Simulation summary

PBEsol+SOC run on tetragonal Sc₂FeSn₄Ge₂ [I4/mmm] (remark: doubtful) finished: density of states within about 0.2 eV of the Fermi energy = 0.243 states/eV per atom
SCAN run on tetragonal InAl₄As₄Sb [I-4m2] finished: hole eff. mass (directional harmonic avg.) = 0.210 m_0
r²SCAN run on rhombohedral In₅AsAlP₇ [R3m] finished: volume per atom = 24.5 Å³/atom
r²SCAN run on rhombohedral SbGaCl₆ [R-3] (remark: doubtful: two programs disagree under PBEsol) finished: hole eff. mass (directional harmonic avg.) = 1.507 m_0